DFT results

When the (100) surface of Si2CGe (space group C2) (6.9 Å film) is calculated with rMS-RPBEl, the ionization potential is 4.83 eV.

We ran HSE06+D3 on a sheet of TiS2I2 (space group C2/m) (3 layers) and found that its ionization potential is 6.36 eV.

When a CdPb$_2$S$_3$(001) slab (space group Cmcm, #63) (8.7 Å film) is calculated with MS1, the ionization potential is 4.69 eV.

When an Al$_2$Cs$_2$P$_2$S(110) slab (space group C2/m, #12) (11.2 Å film) is calculated with PBEsol, the ionization potential is 3.35 eV.

When an AlGe$_2$MgY(11$\bar{2}$0) slab (space group P3m1, #156) (4.2 Å film) is calculated with r²SCAN+SOC, the ionization potential is 4.25 eV.

When a (100) film of Cd3Zn2S5 (about 8 Å thick ({110} on the underlying cubic axes)) is calculated with HSE06, the ionization potential is 6.66 eV.

When a 2D sheet of Ge$_2$S$_3$Se$_5$Sn$_2$ (space group Pm, #6) (1 layer) is calculated with MVS (remark: doubtful), the ionization potential is 6.78 eV.

We ran r²SCAN+rVV10 on a 2D sheet of Au$_2$F$_8$Mg (space group C2/m, #12) (2 layers) and found that its ionization potential is 8.41 eV.

When a 2D sheet of GeRhTe$_3$ (space group R$\bar{3}$, #148) (2 layers) is calculated with LDA, the ionization potential is 5.09 eV.

When a 2D sheet of Br$_6$CaPb$_2$ is calculated with HISS, the ionization potential is 7.95 eV.

We ran LDA on an ordered In$_{0.5}$Al$_{0.5}$S(110) slab (space group C2/m, #12) (5.1 Å film) and found that its ionization potential is 5.51 eV.

We ran HISS on the (100) surface of AgZn2GaO4 (space group I-42m) (9.6 Å film) and found that its ionization potential is 8.29 eV.